First-principles data

- aqueous cleavage of the Si-O bond of Si(SiH3)3-OH (a cluster model of silicon) by OH⁻, 3 further explicit waters, etchant at 1 mol/L, associative path: ωB97M-V/SMD//B3LYP-D4 (remark: this method missed its lab check) electronic energy of the reactant complex relative to the separated reactants -79.1 kJ/mol, electronic energy of the first transition state relative to the separated reactants (Si-O forms and H transfer) -28.7 kJ/mol, electronic energy of the intermediate relative to the separated reactants (adduct) -66.3 kJ/mol, electronic energy of the second transition state relative to the separated reactants (Si-O breaks) -41.3 kJ/mol, electronic energy of the product complex relative to the separated reactants -79.2 kJ/mol
- the aqueous cleavage of the Si-Sb bond of Si(OH)3-SbH2 (a cluster model of antimony-doped silicon) by HF2⁻, 3 further explicit waters, etchant at 1 mol/L, associative path: ωB97M-V/SMD//B3LYP-D4 (remark: this method missed its lab check) electronic energy of the reactant complex relative to the separated reactants -50.1 kJ/mol, electronic energy of the first transition state relative to the separated reactants (Si-F forms) -20.8 kJ/mol, electronic energy of the first intermediate relative to the separated reactants (adduct) -40.9 kJ/mol, electronic energy of the second transition state relative to the separated reactants (Si-Sb breaks) -43.8 kJ/mol, electronic energy of the second intermediate relative to the separated reactants (with the bond broken and a new group on the center) -74.2 kJ/mol, electronic energy of the third transition state relative to the separated reactants (H transfer) -54.8 kJ/mol